Calculated properties

| Formula | Symmetry | Theory | Remark | Result |
|---|---|---|---|---|
| orthorhombic WRu2Cu | No. 40 | MACE-MPA-0 (machine-learned potential) | - | average volume per atom 13.9 Å³/atom |
| cubic MgMo2O4 | No. 227 | HSE | without LO-TO splitting | highest phonon wavenumber at q = 0 (without LO–TO splitting) 765 1/cm |